| Compound | Symmetry | Case | Functional | Remark | Result |
|---|---|---|---|---|---|
| Ti₄Mg₃ | P6/mmm, no. 191 | same cell size and shape as Ti₄Al₃ | SCAN | - | density of states within about 0.2 eV of the Fermi level 1.322 states/eV per atom |
| ordered Sn₀.₁₂₅Si₀.₈₇₅ | P4̄m2, no. 115 | biaxially strained by +2.4% in the (001) plane | HSE06 | - | computed smallest direct gap 0.788 eV |
| CrGa₂S₄ | P3̄m1, no. 164 | - | TM | - | magnetic moment 0.52 μB/atom |
| Ca₄O₄BrCl₃ | Cm, no. 8 | - | rVV10 | - | volume 20.2 Å³/atom |
| ordered Hg₀.₅Zn₀.₅S | Pna2₁, no. 33 | biaxially strained by +1% in the (001) plane | optB88-vdW | - | computed band gap 0.69 eV |
| ScSbSe | P4/nmm, no. 129 | - | SOGGA | - | formation energy -1.12 eV/atom |
| Al₃BNP₃ | Cm, no. 8 | under 6 GPa | HSE06 | without LO-TO splitting | highest zone-center phonon 763 cm-1 |
| ZrHfNiSi₃ | Amm2, no. 38 | same cell size and shape as ZrTiNiSi₃ | r2SCAN | without LO-TO splitting | highest zone-center phonon 416 cm-1 |